First-principles data

At the a fit to the RPA's screening (on r2SCAN's bands) level, monoclinic ordered CuAlTe0.5S1.5 (C2) shows a screening parameter μ of 1.26 Å⁻¹.
According to r2SCAN meta-GGA, MgTaCoOs (F-43m) has a magnetic moment of 0.00 μB per atom.
According to the study of doping limits (r2SCAN+rVV10, against HSE06's band edges), InGaSb2 (I-42d) has a p-type Fermi-level pinning energy above the valence-band maximum of -0.77 eV and an n-type doping limit (E_CBM − EF) of -0.45 eV.
According to r2SCAN meta-GGA, a neutral Fe vacancy in tetragonal Fe2CoPt (P4/mmm) has a change in total cell magnetization due to one vacancy of 3.21 μ_B.